First-principles data

- MgFe₂Ni₃Sb₃ (P3m1): r2SCAN volume 17 Å3/atom
- Sr₃CrF₈ (Immm): r2SCAN+U volume 15 Å3/atom
- FeSc₂RuTe₆ (Pm): r2SCAN+rVV10 volume 25 Å3/atom
- MnCo₂CuAl₄ (Cmmm): r2SCAN volume 12 Å3/atom